DFT results

As measured, CdS (P63mc) has a Poisson's ratio of 0.38, a longitudinal speed of sound of 4.5 km/s (single crystal, 300 K, piezoelectrically active mode) and a Debye temperature of 219 K. As measured, CdS (wurtzite, P63mc) has a transverse speed of sound of 1.84 km/s. LDA predicts that zinc-blende CdS in F-43m has an isotropic Poisson ratio (VRH) of 0.377, a polycrystalline longitudinal elastic wave velocity vl of 4.311 km/s, a polycrystalline shear wave velocity of 1.918 km/s and a Debye temperature from elastic constants of 223.2 K.
PBEsol gives SmY in P63/mmc, hexagonal (remark: not the ground state) an E_f of 0.02 eV/atom.